First-principles data

Q: What does r2SCAN+rVV10 on rescaled r2SCAN geometries give for O at a vacancy trap on the N sublattice of divanadium nitride (P3̄1m, #162) (lowest in energy of the symmetry-distinct N sites, O–V coordination number 6) (remark: not checked against measurements; includes the vacancy's move to another kind of site)?
A: The vacancy trapping energy of interstitial oxygen neglecting zero-point energy (positive when trapping is favorable) is 2.09 eV and the vacancy trap binding energy for the oxygen interstitial (attraction positive, r2SCAN ZPVE included) is 2.10 eV.

Task: estimate the DD-PBE0 on HSE06 geometries result for the magnesium-titanium pair (MgHf–TiHf) in monoclinic hafnia (P2₁/c, #14) (charge -1, spin 1/2, about C1 symmetry, nucleus: Mg with 6 O at 2.09 to 2.28 Å, part of the defect, 2.16 Å from the atom with the most spin) (remark: this charge is never the stable one).
Answer: ²⁵Mg nuclear quadrupole coupling constant -6.00 MHz and Voronoi spin population of the atom -0.003 electrons

Q: What does r2SCAN+rVV10 give for a neutral Ga atom on Si's site in 2×1-reconstructed clean Si(001) surface at −1.5% biaxial in-plane strain (lateral cell area of 2.29 nm²) (remark: this method missed its lab check; includes a rearrangement of the surface; may include the trapping of the dopant's carrier)?
A: The segregation energy from the ninth to the second atomic layer, negative if favourable is -0.56 eV.

Q: What does DD-PBE0 on HSE06 geometries give for Ga on Ti's site next to a vacancy of O in rutile TiO2 (P42/mnm) (charge 0, spin 1/2, about C1 symmetry, nucleus: Ga with 5 O at 1.83 to 1.95 Å, part of the defect, 7.3 Å from the atom with the most spin) (remark: the defect's images may have set the spin's place)?
A: The ⁶⁹Ga quadrupole coupling constant is 14.4 MHz and the Voronoi spin population of the atom is 0.000 electrons.

Task: estimate the optB86b-vdW on r2SCAN geometries result for vacancy-mediated beryllium diffusion in pentatitanium trisilicide (P6₃/mcm, #193) (substitutional on the Ti site, paired with V_Ti) (remark: not checked against measurements).
Answer: solute–vacancy binding energy (positive = attractive) 0.08 eV

Task: estimate the HSE06 result for a substitutional molybdenum dopant (MoC) in diamond (carbon) (charge -1, spin 1/2, about D2d symmetry, nucleus: C with 4 C at 1.54 to 1.56 Å, 2.96 Å from the atom with the most spin, mean of 4 alike).
Answer: carbon-13 contact hyperfine coupling 1.80 MHz, axial component b of the carbon-13 hyperfine tensor (A∥ = a + 2b) 0.76 MHz and Voronoi spin population of the atom 0.004 electrons

Task: estimate the r2SCAN + harmonic transition-state theory result for missing O atom near the interface of a GeO₂ film on Ge(001) (5.1 Å into the amorphous GeO2 from interface 2, total charge 0, reaction: Ge-Ge + HF → Ge-F + H-Ge) (remark: one path at one site in one model; may include a change elsewhere in the stack; only H's modes are counted, with one too many at the saddle; no tunnelling; not checked against measurements).
Answer: deuterium kinetic isotope effect (kH/kD) on the forward rate constant at 125 °C 1.8, deuterium kinetic isotope effect (kH/kD) on the forward rate constant at 400 °C 1.4, reverse H/D kinetic isotope effect at 125 °C 1.0 and reverse H/D kinetic isotope effect at 400 °C 1.0

Q: What does HSE06 give for Al on C's site in 4H-SiC (P63mc) (on the quasi-cubic site of C, net spin 1 μB at charge +4 and 2 μB at charge +3) (remark: it has rearranged away from the named sites; the spin is unsure)?
A: The trap level Et − Ev (3+/4+) is 0.37 eV and the trap depth Ec − Et (3+/4+) is 2.77 eV.

Task: estimate the r2SCAN result for an O atom (neighbours Ga at 1.90 Å (which has 4 O), Ga at 1.93 Å (4 O), Ga at 1.98 Å (5 O); 2.38 Å from the defect) at an O vacancy (charge 0; the missing O was bonded to 3 Ga; nearest metals Ga at 1.5 Å, Ga at 1.6 Å, Ga at 2.4 Å, In at 3.4 Å and Ga at 3.4 Å) in a-InGaO (In:Ga = 1:1) (remark: not checked against measurements; a learned potential made the glass; with the core hole its sign may differ).
Answer: initial-state contribution to the O 1s binding energy shift from the average over O atoms in the defect-free film 0.71 eV and O 1s BE shift (initial state only, same atom, defective minus pristine) 0.37 eV

Q: What does r2SCAN give for a Zn atom (bonded to 4 O; 3.87 Å from the defect) at an O vacancy holding two H (charge 0; as two H on metals; the missing O was bonded to 4 Zn; nearest metals Zn at 1.9 Å, Zn at 1.9 Å, Zn at 2.3 Å, Zn at 2.4 Å and Zn at 3.1 Å) in a-InZnO (In:Zn = 1:5) (remark: such values missed their lab check; a learned potential made the glass)?
A: The ⁶⁷Zn quadrupole coupling C_Q (eQV_zz/h) is 37.4 MHz and the asymmetry parameter of the nuclear quadrupole interaction is 0.21.

Task: estimate the ωB97M-V with measured sublimation enthalpies result for the reaction Rh(hfac)(CO)2(g) + 5/4 HCHO(g) → Rh(s) + 2 CF3CHO(g) + 1/2 C2H2(g) + 13/4 CO(g) + 1/4 H2(g) (hfac: hexafluoroacetylacetonate) (remark: this method missed its lab check).
Answer: heat of reaction at 298 K (ΔH) 1.93 eV

Q: What does r2SCAN-D4/SMD//B3LYP-D4 with no outer waters give for the reaction [Pt(C₂H₇NO)(H₂O)₂]²⁺ + C₂H₇NO ⇌ [Pt(C₂H₇NO)₂]²⁺ + 2 H₂O in aqueous solution (ligand, in any protonation state: ethanolamine) (remark: the same calculation in ωB97M-V/SMD missed its lab check; the method's mean absolute error on like measurements is 10.1 log units)?
A: The binding constant expressed as log10 K at 25 °C is 17.7.

Task: estimate the RPBE//r2SCAN+rVV10 result for the reaction Cl(g) → Cl(surface) on Cl-covered InP(110) at a coverage of 10.9 Cl atoms/nm², starting from the clean surface (A = 1.47 nm² per surface cell) (remark: r2SCAN+rVV10 missed its lab check on metals; a rebuilt layer, which a real surface needn't reach).
Answer: ΔEr averaged over coverage from 0 to this value -2.59 eV

Q: What does r2SCAN give for Cd replacing Zn at a screw-type threading dislocation with a c-type Burgers vector in zinc oxide (P6₃mc, #186) (b = [0001], line direction [0001], lowest-energy core found, one defect every 10.4 Å along the line) (remark: this method missed its lab check in Si)?
A: The dislocation binding energy for a Fermi level 0.1 eV above the valence band maximum, positive if attractive is 1.14 eV and the dislocation binding energy for a Fermi level 1.17 eV above the valence band maximum, positive if attractive is 1.14 eV.

Q: What does HSE06-D3(BJ)//r2SCAN+rVV10 give for the reaction C2H5* + H* → C2H6(g) (recombinative desorption) at two top atoms that face each other across a trough (In-C2H5 and N-H) on otherwise clean InN(10-10) (1.61 nm² cell) (remark: not checked against measurements)?
A: The reaction energy including product desorption is 1.29 eV, the pre-desorption reaction energy (to adsorbed products) is 0.86 eV and the desorption energy E_des (gaseous product) is 0.43 eV.

Task: estimate the PBEsol on rescaled r2SCAN geometries (VASP) result for Sb on Se's site at the I2 stacking fault on (0001) in CdSe (P63mc) (charge -1) (remark: not checked against measurements; uncertain by about 0.01 eV from the potential step across the fault).
Answer: dopant segregation energy at the site closest to the fault plane, taken from the side of the polar fault with the lower dopant energy, negative values meaning segregation is favored 0.007 eV and minimum segregation energy over sites near the planar fault, for the side of the polar fault on which the defect has the lower energy, negative if bound to the fault -0.006 eV